Simulation summary

We ran r²SCAN on WGeAs (space group C2/m) and found that its mean Bader charge on tungsten atoms is 0.62 e, its mean Bader charge on germanium atoms is -0.28 e and its mean Bader charge on arsenic atoms is -0.34 e.